Calculated properties

the gas-phase dissociative electron attachment e⁻ + InMe(acac) → InMe + acac⁻ (acac: acetylacetonato) was studied in r2SCAN-D4//ωB97X-D3(BJ) (remark: not checked against measurements), where its thermochemical onset at 0 K equals -0.15 eV.

the gas-phase dissociative electron attachment e⁻ + IrMeCl → IrCl + CH3⁻ was studied in CCSD(T)//ωB97X-D3(BJ) (remark: not checked against measurements; a ground state's spin is unsure), where its thermochemical onset at 0 K equals 2.63 eV.

Within ωB97M-V//ωB97X-D3(BJ), the polar dissociation of an isolated CF3CH2CHF2 molecule to CF3CH2CHF⁺ and F⁻ by electron impact (parent molecule: 1,1,1,3,3-pentafluoropropane) (remark: not checked against measurements) is found to have a thermochemical onset at 0 K of 10.16 eV.

Within ωB97M-V//ωB97X-D3(BJ), the gas-phase dissociative electron attachment e⁻ + IrCp(CO)2 → IrCp(CO)⁻ + CO (remark: not checked against measurements) is found to have a thermochemical onset at 0 K of 1.28 eV.

Within ωB97M-V//ωB97X-D3(BJ), the polar dissociation of an isolated GaH3(AsH3) molecule to GaH2(AsH3)⁺ and H⁻ by electron impact (remark: not checked against measurements) is found to have a thermochemical onset at 0 K of 8.61 eV.

the polar dissociation of an isolated SiF(NH2) molecule to Si(NH2)⁺ and F⁻ by electron impact was studied in CCSD(T)//ωB97X-D3(BJ) (remark: not checked against measurements), where its thermochemical onset at 0 K equals 9.81 eV.

the TaCl4(NH3) + Cl⁺ + 2e⁻ channel in the electron ionization of gas-phase TaCl5(NH3) was studied in PBE0-D3(BJ)//ωB97X-D3(BJ) (remark: not checked against measurements), where its thermochemical onset at 0 K equals 16.74 eV.

Within PBE0-D3(BJ)//ωB97X-D3(BJ), the loss of H⁻ from GaH2Cl on gas-phase electron attachment to leave neutral GaHCl (remark: not checked against measurements) is found to have a thermochemical onset at 0 K of 2.59 eV.

Within CCSD(T)//ωB97X-D3(BJ), the gas-phase dissociative ionization e⁻ + InMe(CF3) → In(CF3)⁺ + CH3 + 2 e⁻ (remark: not checked against measurements) is found to have a thermochemical onset at 0 K of 9.00 eV.

Within B2GP-PLYP-D3(BJ)//ωB97X-D3(BJ), the polar dissociation of an isolated CoH(CO)2 molecule to Co(CO)2⁺ and H⁻ by electron impact (remark: not checked against measurements) is found to have a thermochemical onset at 0 K of 8.48 eV.

the gas-phase dissociative ionization e⁻ + Ni(CO)3(NCMe) → Ni(CO)2(NCMe) + CO⁺ + 2 e⁻ (NCMe: acetonitrile) was studied in PBE0-D3(BJ)//ωB97X-D3(BJ) (remark: not checked against measurements), where its thermochemical onset at 0 K equals 15.03 eV.

Within PBE0-D3(BJ)//ωB97X-D3(BJ), the loss of Br⁻ from SnF3Br on gas-phase electron attachment to leave neutral SnF3 (remark: not checked against measurements) is found to have a thermochemical onset at 0 K of -0.25 eV.

the gas-phase dissociative ionization e⁻ + Hf(tBu)(OMe)3 → Hf(OMe)3 + tBu⁺ + 2 e⁻ was studied in B2GP-PLYP-D3(BJ)//ωB97X-D3(BJ) (remark: not checked against measurements), where its thermochemical onset at 0 K equals 9.67 eV.

Within r2SCAN-D4//ωB97X-D3(BJ), the gas-phase ion-pair formation e⁻ + Te(OMe) → Te⁻ + OCH3⁺ (rearranged) + e⁻ (remark: not checked against measurements) is found to have a thermochemical onset at 0 K of 7.53 eV.

Within B2GP-PLYP-D3(BJ)//ωB97X-D3(BJ), the gas-phase dissociative ionization e⁻ + GaMe2(dmp) → GaMe2⁺ + dmp + 2 e⁻ (dmp: 3-dimethylaminopropyl) (remark: not checked against measurements) is found to have a thermochemical onset at 0 K of 9.76 eV.

the gas-phase dissociative ionization e⁻ + Se(OH)(OMe) → Se(OMe)⁺ + OH + 2 e⁻ was studied in CCSD(T)//ωB97X-D3(BJ) (remark: not checked against measurements), where its thermochemical onset at 0 K equals 11.64 eV.

the gas-phase dissociative ionization e⁻ + NMe → N + CH3⁺ + 2 e⁻ was studied in ωB97M-V//ωB97X-D3(BJ) (remark: not checked against measurements), where its thermochemical onset at 0 K equals 12.97 eV.

Within CCSD(T)//ωB97X-D3(BJ), dissociative electron ionisation of an isolated GeCl3(OH) molecule into GeCl3⁺, neutral OH and 2 outgoing electrons (remark: not checked against measurements) is found to have a thermochemical onset at 0 K of 12.72 eV.

the gas-phase dissociative electron attachment e⁻ + OsH4 → OsH3⁻ + H was studied in PBE0-D3(BJ)//ωB97X-D3(BJ) (remark: not checked against measurements; a ground state's spin is unsure), where its thermochemical onset at 0 K equals 1.82 eV.

the gas-phase dissociative ionization e⁻ + HfCpBr2 → HfBr2⁺ + Cp + 2 e⁻ was studied in r2SCAN-D4//ωB97X-D3(BJ) (remark: not checked against measurements), where its thermochemical onset at 0 K equals 11.95 eV.

dissociative electron ionisation of an isolated HfCl3(NCO) molecule into HfCl3⁺, neutral NCO and 2 outgoing electrons was studied in B2GP-PLYP-D3(BJ)//ωB97X-D3(BJ) (remark: not checked against measurements), where its thermochemical onset at 0 K equals 13.38 eV.

the SnH + I⁺ + 2e⁻ channel in the electron ionization of gas-phase SnHI was studied in B2GP-PLYP-D3(BJ)//ωB97X-D3(BJ) (remark: not checked against measurements), where its thermochemical onset at 0 K equals 13.02 eV.

Within r2SCAN-D4//ωB97X-D3(BJ), the gas-phase dissociative electron attachment e⁻ + Rh(hfac)(C2H4) → Rh(C2H4)⁻ + hfac (hfac: hexafluoroacetylacetonato) (remark: not checked against measurements) is found to have a thermochemical onset at 0 K of 3.30 eV.

the gas-phase ion-pair formation e⁻ + Zr(OtBu) → Zr⁺ + OtBu⁻ + e⁻ was studied in B2GP-PLYP-D3(BJ)//ωB97X-D3(BJ) (remark: not checked against measurements; spin-contaminated; an atom's spin-orbit lowering may be too small), where its thermochemical onset at 0 K equals 9.70 eV.

Within r2SCAN-D4//ωB97X-D3(BJ), the gas-phase ion-pair formation e⁻ + B(OH)2 → B(OH)⁺ + OH⁻ + e⁻ (remark: not checked against measurements) is found to have a thermochemical onset at 0 K of 12.21 eV.

the gas-phase dissociative electron attachment e⁻ + Ti(MeCp)Br3 → TiBr3⁻ + MeCp was studied in B2GP-PLYP-D3(BJ)//ωB97X-D3(BJ) (remark: not checked against measurements), where its thermochemical onset at 0 K equals 1.52 eV.

Within r2SCAN-D4//ωB97X-D3(BJ), the gas-phase ion-pair formation e⁻ + BH2(OEt) → BH(OEt)⁺ + H⁻ + e⁻ (remark: not checked against measurements) is found to have a thermochemical onset at 0 K of 9.87 eV.

the CF3CO⁺ + CF3⁻ channel in the electron-impact ion-pair dissociation of gas-phase (CF3)2CO (parent molecule: hexafluoroacetone) was studied in ωB97M-V//ωB97X-D3(BJ) (remark: not checked against measurements), where its thermochemical onset at 0 K equals 10.25 eV.

dissociative electron ionisation of an isolated AlFCl molecule into AlCl⁺, atomic fluorine and 2 outgoing electrons was studied in B2GP-PLYP-D3(BJ)//ωB97X-D3(BJ) (remark: not checked against measurements), where its thermochemical onset at 0 K equals 13.77 eV.

Within ωB97M-V//ωB97X-D3(BJ), the polar dissociation of an isolated SeH(NCO) molecule to Se(NCO)⁺ and H⁻ by electron impact (remark: not checked against measurements) is found to have a thermochemical onset at 0 K of 11.23 eV.

the loss of H⁻ from AsHCl2 on gas-phase electron attachment to leave neutral AsCl2 was studied in PBE0-D3(BJ)//ωB97X-D3(BJ) (remark: not checked against measurements), where its thermochemical onset at 0 K equals 2.07 eV.

Within ωB97M-V//ωB97X-D3(BJ), the gas-phase dissociative ionization e⁻ + AcOMe → CH3OC(O)CH2 + H⁺ + 2 e⁻ (parent molecule: methyl acetate) is found to have a thermochemical onset at 0 K of 17.63 eV.